Task: estimate the PET-OMat-S (machine-learned potential) result for Pt3Zn3Ga2 (Pmm2).
Answer: volume per atom 15.3 Å³ per atom

Q: What does DFT (LDA) give for AlCNi<sub>3</sub> (Pm-3m)?
A: The volume per atom is 10.1 Å³ per atom.